In3Al2AsSb4 in R3m, -1.5% biaxial strain in the (0001) plane; SevenNet-l3i5 (machine-learned potential) (remark: without LO-TO splitting); highest zone-center phonon 324 cm-1